Computed values

[r2SCAN + Kubo-Greenwood on PBEsol geometries] ScAl (space group Pm-3m), site-exchange disorder, chemical long-range order 0.00 (1 ordered, 0 random), started with aligned moments, static atoms, averaged over all directions (remark: not checked against measurements; the lattice partly rebuilt itself on relaxing; a cell changed shape, which a film might not allow; this functional tends to overestimate metals' moments; relaxed without spin): residual resistivity of one spin channel alone (spin parallel to the starting moments) = 370 μΩ cm, residual resistivity of one spin channel alone (spin antiparallel to the starting moments) = 360 μΩ cm
[LDA + Kubo-Greenwood on PBEsol geometries] VSi2 (space group P6222), randomly distributed Si vacancies, orientational average without atomic motion, starting from ferromagnetic order, defects on 5% of silicon positions or 3.2 out of 100 sites in the crystal (remark: the host has few or slow carriers, so it may be off severalfold): residual resistivity of one spin channel alone (spin parallel to the starting moments) = 250 μΩ cm, residual resistivity of one spin channel alone (spin antiparallel to the starting moments) = 250 μΩ cm